Calculated properties

H adsorbed on the Ni/Si-terminated (111) surface of NiSi with 5.2 preadsorbed I atoms per nm² (slab area 1.16 × 10⁻¹⁴ cm² per cell) was studied in r2SCAN+rVV10//rev-vdW-DF2 (remark: the same calculation in rev-vdW-DF2 missed its lab check on clean surfaces), where its E_form (ref. H2(g)) equals -0.20 eV and its change in E_ads with respect to the pristine surface (positive = less strongly bound) equals 0.54 eV. 2H-MoTe2 (P63/mmc) with N on 1.56% of the Te sites (4.1×10²⁰ cm⁻³) (bulk layered crystal, periodic array of neutral dopants, at the undoped r2SCAN+rVV10 lattice, no spin-orbit coupling) was studied in LAK on r2SCAN+rVV10 geometries (remark: not checked against measurements; the valence band edge is ill-defined), where its doping-induced valence-band-edge shift ΔEv for the lowest split component (minority spin) equals -0.239 eV, its spectral weight of the lowest sublevel of the split VB edge for minority spin equals 46 %, its minority-spin VB edge shift (doped − undoped), second-lowest split level equals 0.339 eV and its minority-spin spectral weight of the second-lowest level of the split valence band edge equals 49 %. Within r2SCAN meta-GGA, vacancy-assisted Y migration in cubic ruthenium monosilicide [Pm-3m] (Ru-site substitutional–vacancy pair, vacancy also on the Ru site) (remark: not checked against measurements; may not be converged with the cell's size; the host rearranges differently round the pair and the lone vacancy) is found to have a solute–vacancy binding enthalpy at 0 K (positive when the pair is bound) of 0.75 eV. Within HSE06 hybrid DFT, Tc incorporated on the Ge sublattice in tetragonal germanium(IV) oxide (charge -1, spin 1, about D2h symmetry, nucleus: O with 2 Ge at 1.84 Å and 1 Tc at 2.00 Å, 2.0 Å from the atom with the most spin, mean of 2 alike) is found to have a p-orbital spin population in the atom's PAW sphere of 0.020 electrons. The band of the torsion of OH bonded to Si (one mode per cell) at the reacting site before the step O-HfI3* + H2S → O-HfI2(SH)* + HI (earlier: HfI4 binds at O-H and loses I as HI) on α-cristobalite SiO2(101) slab bearing 4.9 single silanols (≡Si-OH) per square nanometer of surface (computational cell 1.6 nm² in area) was studied in DFT (PBEsol) (remark: not checked against measurements; rough, from few k-points), where its per-cell infrared absorption intensity summed over x and y in the surface plane equals 81 km/mol. Within optB88-vdW//rev-vdW-DF2, Ir(CH2CHCH2)(CO)3* → Ir(CH2CHCH)(CO)3* + H* on Ir(111) precovered with 3.1 CH2CHCH2/nm² (slab area 1.61 × 10⁻¹⁴ cm² per cell) (remark: the same calculation in rev-vdW-DF2 missed its lab check on clean surfaces' barriers; the barrier may be far too high, as the path may not begin at the reactant's lowest pose) is found to have an ETS relative to the gas-phase reactant of -1.95 eV. Within PBE0-D3(BJ)//ωB97X-D3(BJ), gaseous Mo(C2H5)I3 (remark: the singlet is spin-contaminated, so the true gap may be twice this) is found to have a relative energy of the singlet (triplet taken as zero) of 34.4 kJ mol⁻¹. a Si vacancy near the SiO2/4H-SiC interface on the polar faces (model 3) (in 4H-SiC, 3.2 Å from interface 1 on the Si face (0001) facing SiO2, bonded to 4 C) was studied in r2SCAN meta-GGA (remark: one site in one model; the same calculation in HSE06 missed its lab check), where its U_eff = E(q+1) + E(q−1) − 2E(q) at q = -2 equals 0.85 eV and its U_eff = E(q+1) + E(q−1) − 2E(q) at q = -3 equals 0.51 eV. An ordered monolayer of the thiol C6H6S (R-SH → RS* + ½ H2, R = phenyl) on bare Rh(111) substrate (1-molecule cell, 3.22 molecules/nm²) was studied in optB88-vdW on rev-vdW-DF2 geometries (remark: not checked against measurements; noisy by about 0.05 eV), where its work function of the bare surface equals 5.47 eV. Within r2SCAN+rVV10//rev-vdW-DF2, the reaction Ti(N(CH3)2)3(Cp)* → Ti(CH3NCH2)(N(CH3)2)2(Cp)* + H* on Si-terminated C54-TiSi2(111) precovered with 2.8 (Cp) per nm² (slab area 1.82 × 10⁻¹⁴ cm² per cell) (remark: the same calculation in rev-vdW-DF2 missed its lab check on clean surfaces' barriers) is found to have a reaction barrier measured from the adsorbed reactant of 1.11 eV and an ETS relative to the gas-phase reactant of 0.35 eV. near-interface Ga vacancy in a pseudomorphic Al0.25Ga0.75N/GaN(0001) heterostructure (depth 4.2 Å in GaN, interface 2 = N-polar (000-1) GaN meeting Al0.25Ga0.75N, 4 N nearest neighbours) was studied in HSE06 hybrid DFT (remark: one site in one model; the defect moves or rebonds away from this site; includes a wider rearrangement of the stack; this method missed its lab check; includes rebonding), where its defect transition level above the valence band of GaN for charge +4 → +3, without lattice relaxation after the transition equals 1.23 eV, its structural relaxation energy after vertical charging, q = +4 to q = +3 equals 1.07 eV, its defect transition level above the valence band of GaN for charge +3 → +4, without lattice relaxation after the transition equals -0.56 eV, its structural relaxation energy after vertical charging, q = +3 to q = +4 equals 0.72 eV and its total mass-weighted displacement, +4/+3 equals 6.6 amu^½ Å. Within HSE06 on r2SCAN geometries, an H atom (neighbours In at 1.83 Å (which has 4 O); nearest O at 2.66 and 2.69 Å) at interstitial H (charge -1; as H on metal; nearest metals In at 1.8 Å, In at 3.0 Å, Ga at 3.1 Å, Ga at 3.2 Å and Ga at 3.2 Å) in amorphous In-Ga-Zn oxide (In:Ga:Zn = 1:4:1) (remark: such values missed their lab check, which had only other elements; a learned potential made the glass; usually not the lowest form at this charge; includes a lasting rearrangement of the glass) is found to have a ²H C_Q of 0.042 MHz and an asymmetry parameter of the nuclear quadrupole interaction of 0.05. The As knock-on in GaInAs2 (CuAu-ordered zinc blende structure, bonded to 2 Ga and 2 In, 144-atom cell at 0 K, kicked along [1 -0.15 -0.7], 42° from pointing at a bonded neighbour, on a line that passes 1.1 Å from the As atom 4.2 Å ahead, one trajectory after a recoil of 15.7 eV) was studied in r2SCAN molecular dynamics, where its recoil atom displacement after 6.56 fs equals 0.41 angstrom, its recoil atom displacement after 8.38 fs equals 0.53 angstrom, its recoil atom displacement after 12.11 fs equals 0.75 angstrom, its recoil atom displacement after 18.08 fs equals 1.08 angstrom, its recoil atom displacement after 26.76 fs equals 1.51 angstrom and its recoil atom displacement after 40.39 fs equals 2.14 angstrom. A Ti atom (bonded to 4 Cl, and to 2 N of the surface) of intact adsorbed TiCl4 on bare GaN(10-10) (coverage 1.01 per nm²) was studied in HSE06 ΔSCF on r2SCAN+rVV10 geometries (remark: not checked against measurements; partly dissociated, with a bond stretched by over 18%; less sure, as electrons probably drifted into a level that the hole pulls down; less sure for a transition metal in a compound), where its Ti 2p3/2 CLS relative to Ti coordinated to 4 Cl in an isolated TiCl4 molecule equals -2.75 eV. An ordered monolayer of the amine C4H11N (R-NH2 → RNH2*, R = butyl) on clean β-Ga2O3(010) slab (3-molecule cell, 4.37 molecules/nm²) was studied in optB88-vdW on rev-vdW-DF2 geometries (remark: not checked against measurements; the uncoated surface has a lower, rebuilt form; includes a rearrangement of the surface), where its reaction energy per molecule relative to the uncoated surface and gas-phase molecules (negative = favorable) equals -2.05 eV. The reaction Pd* + Cl* + H2O(g) → Pd(OH)* + HCl(g) at a top Pd atom (originally bonded to 4 Cl) on α-PdCl2(110) (periodic surface cell, 1.55 nm² in area) was studied in r2SCAN+rVV10 (remark: not checked against measurements), where its reaction energy of the ligand's uptake equals 0.80 eV.